Calculated properties

| Crystal | Method | Remark | Migration barrier of the pair of substitutional Ga and a vacancy on Rh sites [eV] |
|---|---|---|---|
| Ga diffusion in the Rh bulk | PBEsol | the same calculation in r2SCAN missed its lab check | 1.78 |